First-principles data

Task: estimate the PBEsol result for atomic O_ads on the (111) face of Ni in Fm-3m (unreconstructed, with the A step (close-packed, with a square microfacet), on the vicinal (557) surface with terraces 12.0 Å wide, one O per 7.3 Å of step, with O at the step, in an fcc hollow, bonded to 1 Ni of the step's edge and 2 Ni of the terrace).
Answer: height h above the ideal (unrelaxed) step edge 1.13 Å, signed horizontal distance from the ideal, unrelaxed step edge (downhill positive) -1.39 Å and shortest O-Ni interatomic distance 1.81 Å

Task: estimate the PBEsol result for the solute Ag on the (0001) surface of Ru in P63/mmc (unreconstructed, with the A step (close-packed, with a square microfacet), on the vicinal (01-19) surface with terraces 10.5 Å wide on average, between A and B steps in turn, one Ag per 8.1 Å of step, with Ag attached to the step as an adatom).
Answer: height h above the ideal (unrelaxed) step edge 0.12 Å, signed horizontal distance from the ideal, unrelaxed step edge (downhill positive) 2.32 Å and shortest Ag-Ru interatomic distance 2.73 Å

Task: estimate the PBEsol result for adsorbed atomic F on the (100) surface of Cu in Fm-3m (unreconstructed, with the step along [011], on the vicinal (9 -1 1) surface with terraces 11.4 Å wide, one F per 7.6 Å of step, with F at the step, bonded to 2 Cu of the step's edge).
Answer: height h above the ideal (unrelaxed) step edge 1.32 Å, signed horizontal distance from the ideal, unrelaxed step edge (downhill positive) 0.46 Å and shortest F-Cu interatomic distance 1.93 Å